Calculated properties

Task: estimate the HSE06 result for CaScSn6 intermetallic [P4/mmm].
Answer: density of states within about 0.4 eV of the Fermi energy 0.387 states/eV per atom